Crystal & Symmetry & Case & Functional & Result & experiment \\
\hline
LaGa2 & P6/mmm & - & DFT-PBEsol & lattice parameter a 4.296 Å; c 4.368 Å; mass per unit volume 6.622 g/cm^3; mean nearest-neighbour (NN) spacing 2.755 Å; minimum first-shell distance around La 3.305 Å; maximum first-shell bond length around lanthanum 3.305 Å & a = 4.32, c = 4.396 Å (AlB2 type) \\
GeSiSb2O & Cc & [001] axis strained by +2%, remaining dimensions unchanged & DFT-PBEsol & mean nearest-neighbour (NN) spacing 2.082 Å; minimum first-shell distance around O 1.657 Å; maximum first-shell bond length around oxygen 1.865 Å & - \\